Calculated properties

## Si hop via Si1+–Si1+–O at the (110) Si/SiO2 interface (model A, strain ε = -0.1%, entry 61, d_Si–Si = 2.31 Å, θ_Si–O–Si = 150°)
HSE06 results
formation energy with the atom's chemical potential taken in crystalline Si: 4.45 eV
reaction energy of the hop: -2.20 eV